First-principles data

HSE06 predicts that Zn2HgSeTe2 [I-4m2] has a calculated band-gap energy of 1.12 eV. rSCAN gives Cu2PdH2 [I4/mmm] a calculated band-gap energy of 0.00 eV.